Simulation summary

r2SCAN+U gives the (010) surface of NaCaMn2(HPO4)2(PO4) [C2/c] (ending in half a plane of H4O4 over Na) an outer atoms move out from slab middle (H) of -0.06 Å and an outer atoms move out from slab middle (O) of -0.02 Å.
r2SCAN+rVV10 gives the (010) face of CuSb2F12 (copper(II) hexafluoroantimonate) [P-1] (terminated by half a plane of Cu, with 6 F beneath) an outer atoms move out from slab middle (Cu) of -2.23 Å.